Computed values

low-density a-InGaZnO4 (ρ = 4.75 g/cm³), Zn atom (bonded to 4 O at 1.86 to 2.08 Å), defect-free, melt-quenched sample 6 by HSE06 on r²SCAN geometries (remark: such values missed their lab check; a learned potential made the glass) => ⁶⁷Zn quadrupole coupling constant (C_Q) -25.3 MHz